Simulation summary

| crystal | case | theory | result |
|---|---|---|---|
| S–Cu pair (neutral atoms, isolated) | lowest electronic state identified | scalar-relativistic r2SCAN | highest occupied orbital energy (1.1 Å apart) -6.31 eV; highest occupied orbital energy (1.2 Å apart) -6.03 eV; highest occupied orbital energy (1.3 Å apart) -5.82 eV; highest occupied orbital energy (1.4 Å apart) -5.68 eV; highest occupied orbital energy (1.5 Å apart) -5.58 eV; highest occupied orbital energy (1.6 Å apart) -5.51 eV |
| Rh–W pair (neutral atoms, isolated) | lowest electronic state identified | scalar-relativistic r2SCAN | highest occupied orbital energy (0.4 Å apart) -3.86 eV; highest occupied orbital energy (0.45 Å apart) -4.07 eV; highest occupied orbital energy (0.5 Å apart) -3.81 eV; highest occupied orbital energy (0.6 Å apart) -2.98 eV; highest occupied orbital energy (0.7 Å apart) -4.44 eV; highest occupied orbital energy (0.8 Å apart) -4.09 eV |
| As–Re pair (neutral atoms, isolated) | lowest electronic state identified | scalar-relativistic r2SCAN | highest occupied orbital energy (1.4 Å apart) -4.90 eV; highest occupied orbital energy (1.5 Å apart) -5.25 eV; highest occupied orbital energy (1.6 Å apart) -5.36 eV; highest occupied orbital energy (1.8 Å apart) -5.39 eV; highest occupied orbital energy (2 Å apart) -4.60 eV; highest occupied orbital energy (2.2 Å apart) -4.55 eV |
| S–Sr pair (neutral atoms, isolated) | lowest electronic state identified | scalar-relativistic r2SCAN | highest occupied orbital energy (1.8 Å apart) -3.32 eV; highest occupied orbital energy (2 Å apart) -3.85 eV; highest occupied orbital energy (2.2 Å apart) -4.12 eV |
| C–Zr pair (neutral atoms, isolated) | lowest electronic state identified | scalar-relativistic r2SCAN | highest occupied orbital energy (0.4 Å apart) -3.11 eV; highest occupied orbital energy (0.45 Å apart) -2.65 eV; highest occupied orbital energy (0.5 Å apart) -2.37 eV; highest occupied orbital energy (0.6 Å apart) -1.92 eV; highest occupied orbital energy (0.7 Å apart) -3.02 eV; highest occupied orbital energy (0.8 Å apart) -3.11 eV |
| Mo–Sb pair (neutral atoms, isolated) | lowest electronic state identified | scalar-relativistic r2SCAN | highest occupied orbital energy (0.35 Å apart) -5.08 eV; highest occupied orbital energy (0.4 Å apart) -3.94 eV; highest occupied orbital energy (0.45 Å apart) -4.03 eV; highest occupied orbital energy (0.5 Å apart) -5.15 eV; highest occupied orbital energy (0.6 Å apart) -3.87 eV; highest occupied orbital energy (0.7 Å apart) -3.98 eV |
| Ga–Rh pair (neutral atoms, isolated) | lowest electronic state identified | scalar-relativistic r2SCAN | highest occupied orbital energy (1.3 Å apart) -3.86 eV; highest occupied orbital energy (1.4 Å apart) -4.23 eV; highest occupied orbital energy (1.5 Å apart) -4.36 eV; highest occupied orbital energy (1.6 Å apart) -4.12 eV; highest occupied orbital energy (1.8 Å apart) -3.88 eV; highest occupied orbital energy (2 Å apart) -3.77 eV |
| an isolated pair of neutral Si and Os atoms | lowest electronic state found | scalar-relativistic r2SCAN | highest occupied orbital energy (0.25 Å apart) -4.32 eV; highest occupied orbital energy (0.3 Å apart) -3.20 eV; highest occupied orbital energy (0.35 Å apart) -4.09 eV; highest occupied orbital energy (0.4 Å apart) -3.57 eV; highest occupied orbital energy (0.45 Å apart) -5.21 eV; highest occupied orbital energy (0.5 Å apart) -5.02 eV |
| Mo–Pt pair (neutral atoms, isolated) | lowest electronic state identified | scalar-relativistic r2SCAN | highest occupied orbital energy (1.4 Å apart) -3.16 eV; highest occupied orbital energy (1.5 Å apart) -3.24 eV; highest occupied orbital energy (1.6 Å apart) -3.28 eV; highest occupied orbital energy (1.8 Å apart) -3.79 eV; highest occupied orbital energy (2 Å apart) -4.20 eV; highest occupied orbital energy (2.2 Å apart) -4.49 eV |
| O–Cu pair (neutral atoms, isolated) | lowest electronic state identified | scalar-relativistic r2SCAN | highest occupied orbital energy (0.4 Å apart) -6.42 eV; highest occupied orbital energy (0.45 Å apart) -6.45 eV; highest occupied orbital energy (0.5 Å apart) -6.53 eV; highest occupied orbital energy (0.6 Å apart) -6.34 eV; highest occupied orbital energy (0.7 Å apart) -5.91 eV; highest occupied orbital energy (0.8 Å apart) -5.75 eV |
| Nb–Te pair (neutral atoms, isolated) | lowest electronic state identified | scalar-relativistic r2SCAN | highest occupied orbital energy (0.35 Å apart) -4.99 eV; highest occupied orbital energy (0.4 Å apart) -3.82 eV; highest occupied orbital energy (0.45 Å apart) -3.85 eV; highest occupied orbital energy (0.5 Å apart) -4.74 eV; highest occupied orbital energy (0.6 Å apart) -3.49 eV; highest occupied orbital energy (0.7 Å apart) -3.55 eV |
| Na–Hg pair (neutral atoms, isolated) | lowest electronic state identified | scalar-relativistic r2SCAN | highest occupied orbital energy (0.6 Å apart) -6.00 eV; highest occupied orbital energy (0.7 Å apart) -4.73 eV; highest occupied orbital energy (0.8 Å apart) -4.21 eV; highest occupied orbital energy (0.9 Å apart) -4.25 eV; highest occupied orbital energy (1 Å apart) -4.17 eV; highest occupied orbital energy (1.1 Å apart) -3.90 eV |
| Li–Tl pair (neutral atoms, isolated) | lowest electronic state identified | scalar-relativistic r2SCAN | highest occupied orbital energy (0.125 Å apart) -5.59 eV; highest occupied orbital energy (0.15 Å apart) -5.69 eV; highest occupied orbital energy (0.2 Å apart) -5.75 eV; highest occupied orbital energy (0.25 Å apart) -5.82 eV; highest occupied orbital energy (0.3 Å apart) -6.02 eV; highest occupied orbital energy (0.35 Å apart) -5.85 eV |
| K–Sr pair (neutral atoms, isolated) | lowest electronic state identified | scalar-relativistic r2SCAN | highest occupied orbital energy (0.6 Å apart) -2.68 eV; highest occupied orbital energy (0.7 Å apart) -2.68 eV; highest occupied orbital energy (0.8 Å apart) -2.56 eV; highest occupied orbital energy (0.9 Å apart) -2.94 eV; highest occupied orbital energy (1 Å apart) -3.79 eV; highest occupied orbital energy (1.1 Å apart) -3.18 eV |
| Mg–Cr pair (neutral atoms, isolated) | lowest electronic state identified | scalar-relativistic r2SCAN | highest occupied orbital energy (0.15 Å apart) -5.14 eV; highest occupied orbital energy (0.2 Å apart) -4.95 eV; highest occupied orbital energy (0.25 Å apart) -5.09 eV; highest occupied orbital energy (0.3 Å apart) -5.34 eV; highest occupied orbital energy (0.35 Å apart) -4.34 eV; highest occupied orbital energy (0.4 Å apart) -4.76 eV |
| F–Ca pair (neutral atoms, isolated) | lowest electronic state identified | scalar-relativistic r2SCAN | highest occupied orbital energy (0.4 Å apart) -3.63 eV; highest occupied orbital energy (0.45 Å apart) -3.58 eV; highest occupied orbital energy (0.5 Å apart) -3.28 eV; highest occupied orbital energy (0.6 Å apart) -2.83 eV; highest occupied orbital energy (0.7 Å apart) -2.74 eV; highest occupied orbital energy (0.8 Å apart) -2.60 eV |